Computed values

Formula  Space group  System  Theory  Result
cubic LiAuCuTl  F-43m  -  PBEsol  ΔHf -0.17 eV/atom
gamma-silver sulfide iodide  -  -  r2SCAN+D4  hole effective mass mh* harmonically averaged over directions 1.130 mₑ; Hill shear modulus 11.88 GPa; Hill-averaged Young's modulus 33.09 GPa; C11 74.93 GPa; C12 48.37 GPa
Zn4GeSiO8  I-4  -  PBEsol  electron effective mass m* 0.29 mₑ
monoclinic Ge2STe  Pm  (100)-plane biaxial strain: +0.8%  HSE06  theoretical smallest direct gap 0.528 eV